PdGa(110) deposited on As(0001) | r²SCAN+rVV10 | work of separation (WoS): 1.09 J/m^2 | shortest interfacial contact distance: 2.43 Å | contact potential across the interface: 0.158 eV
1L α-In2Se3 (tetrahedral In down)/TiS2 interface | r²SCAN+rVV10 with HSE06 band edges (remark: this method failed a lab check: a barrier's change between two contacts, against spectra) | electron barrier height: 1.32 eV | hole barrier height: 0.221 eV
film of BiScO3(010) on SnO2(100) | r²SCAN+rVV10 with HSE06 band edges | valence band offset ΔE_v (positive if lower in SnO2): 1.01 eV | conduction band offset ΔE_c (positive if lower in SnO2): 1.74 eV
LaS(100) deposited on InGaP2(100) [zincblende (110)] | r²SCAN+rVV10 (remark: this method failed a lab check: work of separation) | work of separation (WoS): 1.22 J/m^2
P-3m1 MgCl2(0001) on R-3m RbNdO2(0001) | r²SCAN+rVV10 with HSE06 band edges (remark: 4f levels left out) | valence band offset ΔE_v (positive if lower in RbNdO2): -6.26 eV | conduction band offset ΔE_c (positive if lower in RbNdO2): -4.05 eV
HfSe2(0001) deposited on YOF(0001), fit 2 | r²SCAN+rVV10 | work of separation (WoS): 0.245 J/m^2 | shortest interfacial contact distance: 2.91 Å | interface dipole Δ: -0.0396 eV
GaSbO4 [No. 109] | r²SCAN | volume: 10.8 Å3/atom
film of RuIn3(001) on CaO(100) | r²SCAN+rVV10 with HSE06 band edges | valence band offset ΔE_v (positive if lower in CaO): 2.54 eV | conduction band offset ΔE_c (positive if lower in CaO): -2.22 eV